DFT results

compound; system; theory; remark; outward kinetic energy left to the HCl once it has escaped (estimated after a recoil of 0.516 eV) [eV]; outward kinetic energy left to the HCl once it has escaped (estimated after a recoil of 0.86 eV) [eV]
initially bare monoclinic HfO2(-111), then modified (added HCl: 10.7 per nm²); recoil ejection of HCl from the surface, kick along the outward normal to the group HCl as a whole, which has no covalent bonds to the surface and whose Cl lies 2.95 Å below the highest atom, 1.31 nm² cell at 0 K; r²SCAN molecular dynamics; not checked against measurements; 0.12; 0.49